Task: estimate the optB88-vdW on rev-vdW-DF2 geometries result for an ordered monolayer of the phosphonic acid C6H7O3P (R-PO(OH)2 → RPO3H* + ½ H2, R = phenyl) on bare Cu(100) (remark: this kind of calculation missed its lab check; at one density or more, a proton has passed between the heads, so the equation gives their average form).
Answer: grafting density σ with minimum energy per molecule (σ = 3.94, 4.51 or 5.26) 3.94 molecules/nm²

Task: estimate the optB88-vdW on rev-vdW-DF2 geometries result for an ordered monolayer of the carboxylic acid C5H10O2 (R-COOH → RCOO* + H*, R = butyl, H* on a surface anion) on bare monoclinic HfO2(-111) (remark: this kind of calculation missed its lab check).
Answer: energetically most favourable coverage on a per-molecule basis, of 2.29 and 4.58 2.29 molecules/nm²